First-principles data

formula; symmetry; case; theory; remark; result
trigonal HfZr2PtTe8; #156; selenium-on-tellurium substitution (site 3 of 8), 1 in 32; r2SCAN+D3(BJ); -; density of states within about 0.4 eV of the Fermi level 0.230 states/eV per atom
cubic Sr3CaO4; #221; -; LDA (VWN); -; electron effective mass 0.53 m_e
monoclinic HfPt4S2Se8; #8; -; r2SCAN+D3(BJ); -; volume 22.3 Å³/atom
monoclinic RbCrCl3; #15; neutral vacancy on the chlorine sublattice (site 3 of 3), 40-atom cell, from the pure elements; MACE-MPA-0 (machine-learned potential); not the ground state; formation energy 2.76 eV
triclinic W4Te3Se9; #1; -; r2SCAN+rVV10; -; "density of states within about 0.4 eV of the Fermi level 0.387 states/eV per atom; energy of mixing from WTe3 and WSe3 in the Cmcm structure 5.448 meV/atom"
monoclinic La2Co2Ge2N; #12; -; SevenNet-0 (machine-learned potential); -; volume 18.3 Å³/atom
tetragonal In3Ga2As2Sb3; #119; -; HSE06; -; computed band gap 0.21 eV
Ga2Al3PSb3As; C2; -; HSE03; -; computed band gap 1.06 eV
monoclinic CdZn3S3Se; #8; neutral sulfur-on-selenium antisite, 32-atom cell, from the pure elements; r2SCAN; -; formation energy -0.19 eV
L12 Fe3Pt; -; (311)-oriented surface, 4.4 Å film; r2SCAN; -; "density of states within about 0.2 eV of the Fermi level 0.731 states/eV per atom; spin polarisation near the Fermi level -63.52 %; largest spin moment on one atom 3.287 μB"
chalcopyrite ZnSiAs2; -; gallium-on-silicon substitution, 1 in 8; PBEsol; -; substitution energy 0.16 eV
rock-salt SnTe; Fm-3m; (11-20) surface, 4.4 Å film; vdW-DF2; -; ionization potential 4.67 eV
trigonal CoPt2Ni3; #164; (10-10)-oriented surface, 9.1 Å film; r2SCAN; -; "mean distance to the nearest neighbour 2.473 Å; distance between the film's outermost nuclei 8.470 Å; shortest distance between two atoms 2.378 Å"
Na3LuCl6; R-3; neutral Cl interstitial, 30-atom cell; r2SCAN; -; largest shift of a host atom 1.927 Å
CsK4H5; C2/m; (010) surface, 8.1 Å film; PBEsol; -; ionization potential 3.28 eV
monoclinic VSn3S3Se5; #6; -; r2SCAN+D3(BJ); -; magnetic moment 0.08 μB/atom